DFT results

[LC-ωPBE-D3(BJ)/SMD//B3LYP-D4] the aqueous cleavage of the Si-N bond of Si(NH2)2F-NHSiH3 (a cluster model of silicon nitride) by H3PO4, 2 further explicit waters, etchant at 1 mol/L, associative path (remark: this method missed its lab check): Gibbs energy of the third intermediate relative to the separated reactants (adduct, 25 °C) = -73.5 kJ/mol, Gibbs energy of the fourth intermediate relative to the separated reactants (adduct, 25 °C) = -72.3 kJ/mol, Gibbs energy of the fifth intermediate relative to the separated reactants (adduct, 25 °C) = -101.7 kJ/mol, Gibbs energy of the sixth transition state relative to the separated reactants (Si-N breaks, 25 °C) = -75.5 kJ/mol, Gibbs energy of the product complex relative to the separated reactants (25 °C) = -90.6 kJ/mol
[r2SCAN meta-GGA] Cu surface vacancy on C2/m CuAl(100) with Al/Cu termination, lowest-energy termination of the ideal cut, indices refer to the β = 125° cell (remark: not checked against measurements; a lower path may exist; this ideal face wouldn't be stable in equilibrium): Vineyard attempt frequency (across [0-10]) = 88 THz, magnitude of the saddle's imaginary frequency (across [0-10]) = 2.0 THz
[CCSD(T)//ωB97X-D3(BJ)] dissociative ionization of gaseous WFCl2 into WFCl + Cl⁺ + 2 e⁻ by electron impact (remark: not checked against measurements; includes a large, rough spin-orbit shift; a ground state's spin is unsure): thermochemical threshold energy at 0 K = 17.05 eV
[r²SCAN ΔSCF on r²SCAN+rVV10 geometries] pristine Mo(110), C atom (bonded to H and 2 C, and to Mo of the surface; C-C 1.43 to 1.45 Å, C-surface Mo 2.55 Å; one of 3 alike) of intact adsorbed benzene, surface concentration Γ = 0.89 nm⁻² (remark: not checked against measurements): core-level C 1s binding-energy shift (relative to C bonded to H and 2 C in gaseous C6H6, after adding the adsorbate-free surface's work function) = -1.14 eV, initial-state part of the C 1s shift (relative to C bonded to H and 2 C in gaseous C6H6, after adding the adsorbate-free surface's work function) = 1.85 eV, final-state (screening) part of the C 1s shift (relative to C bonded to H and 2 C in gaseous C6H6, after adding the adsorbate-free surface's work function) = -2.99 eV